LDA predicts that TiPdSn (F-43m) (on the lattice of HfPdSn) has a conduction-band effective mass of 0.93 m_0.
LAK predicts that YScGaN3 (P3m1) (using the YScInN3 cell parameters) has a conduction-band effective mass of 0.45 m_0.
r²SCAN predicts that BaSrMg4Sb4 (C2/m) (remark: doubtful) has a conduction-band effective mass of 0.33 m_0.
WC predicts that half-Heusler titanium cobalt antimonide has a conduction-band effective mass of 2.07 m_0.
Measurements on unstrained SiC (3C, F-43m) find an electron mass of 0.32 m_e (conductivity). revPBE+D3 predicts that 3C-SiC (F-43m) (+2% biaxial strain in the (110) plane) has a conduction-band effective mass of 0.30 m_0.
LDA predicts that BGaAl2N4 (I-4) has a conduction-band effective mass of 0.47 m_0.
r²SCAN gives InAlO3 (R3m) (-1.2% biaxial strain in the (0001) plane) a conduction-band effective mass of 0.30 m_0.
Experimentally, InP (F-43m) has an electron mass of 0.08 m_e (300 K). LDA predicts that zinc-blende InP (F-43m) has a conduction-band effective mass of 0.04 m_0.
Experimentally, unstrained CdS (wurtzite, P63mc) has an electron mass of 0.21 m_e (300 K). PBEsol predicts that zinc blende cadmium(II) sulfide (-3.6% biaxial strain parallel to (001), zero out-of-plane strain) has a conduction-band effective mass of 0.12 m_0.
PBEsol gives antifluorite potassium telluride a conduction-band effective mass of 0.29 m_0.
PBEsol predicts that delafossite copper(I) aluminate (R-3m) ([11-20] axis strained by +1.5%, remaining dimensions unchanged) has a conduction-band effective mass of 0.68 m_0.
PBE+D3(BJ) predicts that ZnSiN2 (P3m1) (-1% biaxial strain in the (0001) plane) has a conduction-band effective mass of 0.30 m_0.
LDA predicts that luzonite Ga3AlAs4 has a conduction-band effective mass of 0.05 m_0.
PBEsol gives zinc-blende SiGe (F-43m) (at 2 GPa) a conduction-band effective mass of 0.26 m_0.
r²SCAN predicts that cesium silver antimony chloride double perovskite has a conduction-band effective mass of 0.36 m_0.
Experiment gives unstrained CdF2 (Fm-3m) an electron mass of 0.4 m_e. MS2 gives cubic cadmium(II) fluoride (+2.4% biaxial strain parallel to (001), zero out-of-plane strain) a conduction-band effective mass of 0.38 m_0.
PBEsol predicts that InScN2 (P-4m2) (using the InGaN2 cell parameters) has a conduction-band effective mass of 0.30 m_0.
LDA gives B4PAsSb2 (I-42m) a conduction-band effective mass of 0.31 m_0.
mBJ predicts that rock salt sodium fluoride (Fm-3m) has a conduction-band effective mass of 0.69 m_0.
PBEsol predicts that rock salt calcium selenide (Fm-3m) has a conduction-band effective mass of 0.37 m_0.
revPBE predicts that Ca4TeS3 (Pm-3m) has a conduction-band effective mass of 0.39 m_0.
LDA (VWN) predicts that GaBP2 (P-4m2) (remark: doubtful: the gap is so narrow that the bands may be inverted) has a conduction-band effective mass of 0.25 m_0.
PBE+D3(BJ) predicts that H2CdO2 (P-3m1) (-2.4% biaxial strain parallel to (0001), zero out-of-plane strain) has a conduction-band effective mass of 0.32 m_0.
r²SCAN gives lithium arsenide (P6_3/mmc) (using the Li3P cell parameters) a conduction-band effective mass of 0.28 m_0.
MS2 gives CdPbS2 (P-4m2) a conduction-band effective mass of 0.38 m_0.
PBEsol gives MgZnSSe (P3m1) (at p = 3 GPa) a conduction-band effective mass of 0.18 m_0.
PBE+D3(BJ) predicts that BNO4 (I-4) (remark: doubtful) has a conduction-band effective mass of 2.13 m_0.
PBE+D4 predicts that NaCl-type calcium sulphide (-1% axial strain in the [001] direction) (remark: doubtful) has a conduction-band effective mass of 0.42 m_0.
AM05 gives antifluorite lithium sulphide (Fm-3m) (+2.4% biaxial strain parallel to (111), zero out-of-plane strain) a conduction-band effective mass of 0.41 m_0.
PBE predicts that GaBNP (P3m1) has a conduction-band effective mass of 0.22 m_0.
In experiments on BP (zincblende, F-43m), the electron mass is 0.67 m_e (300 K). PBE+D3(BJ) gives wurtzite BP (P63mc) a conduction-band effective mass of 0.35 m_0.
PBEsol predicts that InAl2P2As (I-4m2) (remark: doubtful) has a conduction-band effective mass of 0.33 m_0.